First-principles data

When a neutral Fe vacancy in collapsed tetragonal CaFe2As2 (I4/mmm) (25-atom cell) is calculated with GGA-PBE, the density of states within about 0.4 eV of the Fermi energy is 0.687 states/eV per atom.

When a neutral germanium vacancy (V_Ge) in a sheet of GeIn2Te4 (supercell size: 28 atoms, reference: pure elements) is calculated with DFT-LDA (remark: doubtful: it includes the strain energy of another functional's geometry), the formation energy E_f is 1.00 eV.